DFT results

formula	symmetry	system	functional	remark	result
orthorhombic NaLiGa2Se4	C222_1	+1% uniaxial strain along [010]	r2SCAN+D3(BJ)-ATM	-	hole eff. mass (directional harmonic avg.) 0.799 m_e
orthorhombic scandium orthotantalate (ScTaO4)	Cmc2_1	at 15 GPa	r2SCAN	doubtful	hole eff. mass (directional harmonic avg.) 1.966 m_e
rhombohedral Hf3Si3N8	R3	-	PBEsol	-	hole eff. mass (directional harmonic avg.) 1.510 m_e; VRH shear modulus G 76.29 GPa; Young's modulus E in the Hill approximation 197.6 GPa; C11 253.2 GPa; C12 116.2 GPa
ilmenite-type lithium metaniobate	R-3	+2.4% biaxial strain in the (10-10) plane	PBEsol	doubtful	hole eff. mass (directional harmonic avg.) 1.808 m_e
rosiaite (lead metaantimonate)	-	+1.6% biaxial strain in the (10-10) plane	r2SCAN+rVV10+SOC	-	hole eff. mass (directional harmonic avg.) 0.669 m_e; energy difference ΔE with respect to the unstrained lattice 3.856 meV atom⁻¹; mean biaxial stress (tension positive) 2.623 GPa
ZrSeS	P3m1	-	r2SCAN+D3(BJ)	-	hole eff. mass (directional harmonic avg.) 0.345 m_e
Cd6S5Se	Cm	-	PBE	-	hole eff. mass (directional harmonic avg.) 0.320 m_e
tetragonal Sr2ZrSnO6	P4/m	-	PBE	-	hole eff. mass (directional harmonic avg.) 1.155 m_e
rock-salt NaCl	Fm-3m	-	GLLB-SC	-	hole eff. mass (directional harmonic avg.) 1.578 m_e
orthorhombic WMo3Te8	Imm2	-	optB88-vdW	-	hole eff. mass (directional harmonic avg.) 1.359 m_e
cubic perovskite strontium titanium trioxide	-	+0.75% biaxial strain in the (001) plane	LDA	doubtful	hole eff. mass (directional harmonic avg.) 1.093 m_e
orthorhombic BaCaTi2O6	Pmm2	-	PBEsol	-	hole eff. mass (directional harmonic avg.) 1.188 m_e
tetragonal BaPbZr2O6	P4/mmm	-	PBE+U	doubtful	hole eff. mass (directional harmonic avg.) 1.572 m_e
PbTi2SnO6	P4mm	+0.75% biaxial strain in the (110) plane	r2SCAN	-	hole eff. mass (directional harmonic avg.) 0.528 m_e; energy difference ΔE with respect to the unstrained lattice 0.391 meV atom⁻¹; mean biaxial stress (tension positive) 0.921 GPa
orthorhombic MgCd2STe2	Imm2	-	PBE	-	hole eff. mass (directional harmonic avg.) 0.255 m_e; VRH shear modulus G 14.15 GPa; Young's modulus E in the Hill approximation 37.97 GPa; Voigt-Reuss-Hill Poisson ratio ν_VRH 0.342; aggregate compressional wave velocity V_P 3.539 km s⁻¹
tetragonal KScZr2O6	I-42m	-	PBEsol	-	hole eff. mass (directional harmonic avg.) 1.242 m_e